BeH2Br2 in No. 15
functional: r²SCAN+rVV10 shifted to the HSE06 gap
E_onset (direct absorption, α = 1/μm): 6.20 eV
calculated excess of the optical onset over the energy gap: 0.68 eV
E_onset (direct absorption, α = 10/μm): 7.65 eV
589 nm absorption coefficient due to k-conserving transitions: 0.00 per μm
theoretical maximum power conversion efficiency of a 0.5 μm thick solar cell from direct absorption: 0.0 %

RbAgScCl5 in No. 15
functional: r²SCAN+rVV10 shifted to the HSE06 gap
E_onset (direct absorption, α = 1/μm): 4.33 eV
calculated excess of the optical onset over the energy gap: 0.20 eV
E_onset (direct absorption, α = 10/μm): 4.70 eV
589 nm absorption coefficient due to k-conserving transitions: 0.00 per μm
theoretical maximum power conversion efficiency of a 0.5 μm thick solar cell from direct absorption: 0.0 %